Calculated properties

- Mg5ZnGa6 (space group Immm): r²SCAN stiffness coefficient c11 96.2 GPa, stiffness coefficient c12 38.4 GPa, stiffness coefficient c13 30.8 GPa, stiffness coefficient c22 105 GPa, stiffness coefficient c23 39.6 GPa, stiffness coefficient c33 96.2 GPa
- Cr2ZrSbO8 (space group Cmmm): r2SCAN+U stiffness coefficient c11 480 GPa, stiffness coefficient c12 20.1 GPa, stiffness coefficient c13 116 GPa, stiffness coefficient c22 421 GPa, stiffness coefficient c23 177 GPa, stiffness coefficient c33 458 GPa
- MgSiS3 (space group P2_1/m): r2SCAN+rVV10 stiffness coefficient c11 83.0 GPa, stiffness coefficient c12 8.2 GPa, stiffness coefficient c13 8.0 GPa, stiffness coefficient c22 130 GPa, stiffness coefficient c23 7.8 GPa, stiffness coefficient c33 29.4 GPa
- Cs2PO3F (cesium monofluorophosphate) (space group Pnma): r²SCAN stiffness coefficient c44 11.4 GPa, stiffness coefficient c55 11.3 GPa, stiffness coefficient c66 7.0 GPa
- Sr2ZnMoN4 (space group Pmmn): r²SCAN (remark: elastically unstable) stiffness coefficient c11 186 GPa, stiffness coefficient c12 47.0 GPa, stiffness coefficient c13 56.3 GPa, stiffness coefficient c22 182 GPa, stiffness coefficient c23 78.0 GPa, stiffness coefficient c33 191 GPa
- V5Si (space group Cmmm): r²SCAN stiffness coefficient c44 82.4 GPa, stiffness coefficient c55 48.1 GPa, stiffness coefficient c66 83.6 GPa
- C7H5CuN5O3 (space group P-1): r2SCAN+rVV10 stiffness coefficient c24 -14.0 GPa, stiffness coefficient c25 -9.9 GPa, stiffness coefficient c26 11.1 GPa, stiffness coefficient c34 -8.3 GPa, stiffness coefficient c35 -2.3 GPa, stiffness coefficient c36 7.2 GPa
- Ca6Pt2In (space group Immm): r²SCAN stiffness coefficient c11 61.3 GPa, stiffness coefficient c12 26.8 GPa, stiffness coefficient c13 24.0 GPa, stiffness coefficient c22 57.1 GPa, stiffness coefficient c23 25.6 GPa, stiffness coefficient c33 71.3 GPa
- Ir3InGa2 (space group P4/mmm): r²SCAN stiffness coefficient c11 371 GPa, stiffness coefficient c12 125 GPa, stiffness coefficient c13 180 GPa, stiffness coefficient c33 305 GPa, stiffness coefficient c44 74.6 GPa, stiffness coefficient c66 78.1 GPa
- Ca5ZnGa2 (space group I4/mcm): r²SCAN stiffness coefficient c11 45.5 GPa, stiffness coefficient c12 23.4 GPa, stiffness coefficient c13 24.3 GPa, stiffness coefficient c33 38.0 GPa, stiffness coefficient c44 18.9 GPa, stiffness coefficient c66 30.5 GPa
- La3Mg7Ga4 (space group C2/m): r²SCAN stiffness coefficient c46 -3.2 GPa
- C7H6BrN3O (space group P-1): r2SCAN+rVV10 stiffness coefficient c44 6.2 GPa, stiffness coefficient c55 12.7 GPa, stiffness coefficient c66 11.0 GPa, stiffness coefficient c14 -3.1 GPa, stiffness coefficient c15 -5.2 GPa, stiffness coefficient c16 4.0 GPa
- Zr3NiIr2GaAl2 (space group Amm2): r²SCAN stiffness coefficient c44 80.8 GPa, stiffness coefficient c55 101 GPa, stiffness coefficient c66 103 GPa
- Fe2V3Sb(PO4)6 (space group P1): r2SCAN+U stiffness coefficient c45 -1.1 GPa, stiffness coefficient c46 8.7 GPa, stiffness coefficient c56 -1.0 GPa
- Ba2Au3P (space group Pmm2): r²SCAN stiffness coefficient c11 76.9 GPa, stiffness coefficient c12 32.3 GPa, stiffness coefficient c13 34.8 GPa, stiffness coefficient c22 110 GPa, stiffness coefficient c23 53.6 GPa, stiffness coefficient c33 103 GPa
- GaSe2 (space group P-1): r2SCAN+rVV10 stiffness coefficient c24 -6.6 GPa, stiffness coefficient c25 0.8 GPa, stiffness coefficient c26 0.1 GPa, stiffness coefficient c34 -5.2 GPa, stiffness coefficient c35 6.8 GPa, stiffness coefficient c36 -3.3 GPa